Computed values

Task: estimate the ωB97M-V without VV10//ωB97X-D3(BJ) result for gaseous AlHBr (name: bromohydridoaluminium) (remark: not checked against measurements).
Answer: mean static electronic polarizability volume α′ 8.82 Å3

Q: What does ωB97M-V without VV10//ωB97X-D3(BJ) give for gaseous InMe(vinyl) (name: methyl(vinyl)indium) (remark: not checked against measurements)?
A: The mean static electronic polarizability volume α′ is 13.0 Å3.

Task: estimate the ωB97M-V without VV10//ωB97X-D3(BJ) result for gaseous Mo(CO)3(PH3) (name: tricarbonyl(phosphine)molybdenum) (remark: not checked against measurements).
Answer: mean static electronic polarizability volume α′ 17.9 Å3

Q: What does ωB97M-V without VV10//ωB97X-D3(BJ) give for gaseous WCl5(NHMe2) (name: pentachloro(dimethylamine)tungsten) (remark: not checked against measurements)?
A: The mean static electronic polarizability volume α′ is 23.2 Å3.

Task: estimate the ωB97M-V without VV10//ωB97X-D3(BJ) result for gaseous InEtCl2 (name: dichloro(ethyl)indium) (remark: not checked against measurements).
Answer: mean static electronic polarizability volume α′ 13.4 Å3

Task: estimate the ωB97M-V without VV10//ωB97X-D3(BJ) result for gaseous W(iPr)Cl5 (name: pentachloro(isopropyl)tungsten) (remark: not checked against measurements).
Answer: mean static electronic polarizability volume α′ 24.3 Å3

Q: What does ωB97M-V without VV10//ωB97X-D3(BJ) give for gaseous Zn(OMe)2 (name: dimethoxozinc) (remark: not checked against measurements)?
A: The mean static electronic polarizability volume α′ is 8.56 Å3.

Q: What does ωB97M-V without VV10//ωB97X-D3(BJ) give for gaseous AlCpMe2 (name: (cyclopentadienyl)dimethylaluminium) (remark: not checked against measurements)?
A: The mean static electronic polarizability volume α′ is 15.3 Å3.

Q: What does ωB97M-V without VV10//ωB97X-D3(BJ) give for gaseous Sn(O2CH) (name: (formato)tin) (remark: not checked against measurements)?
A: The mean static electronic polarizability volume α′ is 9.57 Å3.

Task: estimate the ωB97M-V without VV10//ωB97X-D3(BJ) result for gaseous TaH3 (name: tantalum trihydride) (remark: not checked against measurements).
Answer: mean static electronic polarizability volume α′ 8.15 Å3

Q: What does ωB97M-V without VV10//ωB97X-D3(BJ) give for gaseous SiF3(NHMe) (name: trifluoro(methylamino)silane) (remark: not checked against measurements)?
A: The mean static electronic polarizability volume α′ is 6.43 Å3.

Task: estimate the ωB97M-V without VV10//ωB97X-D3(BJ) result for gaseous CFBrI2 (name: bromofluorodiiodomethane) (remark: not checked against measurements).
Answer: mean static electronic polarizability volume α′ 15.4 Å3